- RbScCr₂O₈ [C2/m], holes: HSE06 + spin-orbit coupling 300 K Seebeck coefficient when doped to 1e+18 carriers per cubic centimeter 678 μV/K, 300 K Seebeck coefficient when doped to 1e+19 carriers per cubic centimeter 480 μV/K, 300 K Seebeck coefficient when doped to 1e+20 carriers per cubic centimeter 283 μV/K, 300 K Seebeck coefficient when doped to 1e+21 carriers per cubic centimeter 102 μV/K
- NaSr₃NbO₆ [R3̄c]: DFT-r2SCAN mean on-site force constant Φii of Na 77 N/m, mean on-site force constant Φii of Sr 121 N/m, mean on-site force constant Φii of Nb 456 N/m, mean on-site force constant Φii of O 153 N/m
- Ag₅PTe₂S₄ [Amm2], holes: r²SCAN + spin-orbit coupling (remark: The undoped crystal's own electrons and holes change the coefficient by 10 μV/K or more up to 10²⁰ per cm³ at 300 K, up to 10²¹ at 600 K and up to 10²¹ at 900 K, and the second set's often at heavier doping and lower temperature too. Those values, of which some even have their sign reversed, hang on the overlap, and on giving electrons and holes the same relaxation time. r2SCAN can close a real gap. HSE06 gives these bands a gap of 0.16 eV) maximum S²σ/τ at 300 K 42 ×10¹⁰ W/(m K² s), maximum S²σ/τ at 600 K 59 ×10¹⁰ W/(m K² s), maximum S²σ/τ at 900 K 45 ×10¹⁰ W/(m K² s)
- ZnBeSe₂ [Pmc2₁]: DFT-HSE06 electronic dielectric constant 5.79, refractive index (RI) 2.41, birefringence 0.037, R (below Eg) 0.170, electronic contribution to the polarizability 11.7 Å³ per formula unit
- CdSbS₂Br [C2/m]: DFT-r2SCAN highest polar LO phonon frequency 336 cm-1
- Sr₂SiS₄ [P2₁/m], holes: r²SCAN + spin-orbit coupling 300 K Seebeck coefficient when doped to 1e+18 carriers per cubic centimeter 602 μV/K, 300 K Seebeck coefficient when doped to 1e+19 carriers per cubic centimeter 405 μV/K, 300 K Seebeck coefficient when doped to 1e+20 carriers per cubic centimeter 215 μV/K, 300 K Seebeck coefficient when doped to 1e+21 carriers per cubic centimeter 59 μV/K
- Fe₂Co₃Ge [P3̄m1], T = 600 K: DFT-r2SCAN (remark: metallic, and in good metals electrons carry most of the heat; the lattice part leaves out scattering by electrons, so may be too high) κL 14 W m-1 K-1, lattice thermal conductivity without isotope scattering 14 W m-1 K-1, phonon thermal conductivity κph in grains of size 100 nm 12 W m-1 K-1, lattice heat diffusivity 4.0 mm²/s, constant-volume volumetric heat capacity ρc_v 3.49 MJ/(m³ K), heat-capacity-weighted mean anharmonic linewidth relative to frequency (%) 0.82
- PbS₂ (lead disulfide) [I4/mcm], n-type carriers: r²SCAN + spin-orbit coupling (remark: The undoped crystal's own electrons and holes change the coefficient by 10 μV/K or more up to 10¹⁹ per cm³ at 300 K, up to 10¹⁹ at 600 K and up to 10²⁰ at 900 K, and the second set's often at heavier doping and lower temperature too. Those values hang on the gap, and on giving electrons and holes the same relaxation time. r2SCAN usually makes a gap too narrow. HSE06 gives these bands a gap of 0.25 eV) maximum S²σ/τ at 300 K 6.7 ×10¹⁰ W/(m K² s), maximum S²σ/τ at 600 K 17 ×10¹⁰ W/(m K² s), maximum S²σ/τ at 900 K 29 ×10¹⁰ W/(m K² s)